Calculated properties

[GGA-PBEsol] Ir4P4TeSe3 in R3: theoretical Eg (direct) = 1.695 eV